Compound	Symmetry	System	Functional	Result
RbCrO3Cl (rubidium chlorochromate)	#14	neutral lithium in an interstitial position, 24-atom cell	LAK	total spin magnetic moment of the cell 1 Bohr magnetons; largest atomic spin magnetic moment 0.599 Bohr magnetons
BaPd2Sb2	-	(100)-oriented slab, about 7 Å thick, with Ni for the outermost Pd	DFT-PBEsol	density of electronic states g(E) within roughly 0.2 eV on either side of the Fermi level 0.843 states/eV per atom
La2Pt4Al3Sn	P-4m2	Zn substituting for Al (4-fold site), 16.7% Zn	r2SCAN-L	density of electronic states g(E) within roughly 0.4 eV on either side of the Fermi level 0.568 states/eV per atom
Ca3Ni2Ga4	C2/m	(010) surface, 4.3 Å film	PET-OMat-S (machine-learned potential)	surface energy 0.80 J/m^2
Cs2CoS2F	#164	neutral vacant sulfur site, 24-atom cell	DFT-r2SCAN	average outward displacement of the defect's nearest neighbors 0.205 Å; maximum host-atom displacement Δr_max 0.216 Å
dittmarite-type KH2NiPO5	-	-	DFT-HSE06	theoretical energy band gap 5.21 eV
Hf2ZnC	-	(10-10)-oriented slab, about 8 Å thick (on the ordered crystal's own axes)	DFT-HSE06	theoretical energy band gap 0.00 eV
Y6P5Bi	#12	-	DFT-r2SCAN	volume per atom 24.3 Å³/atom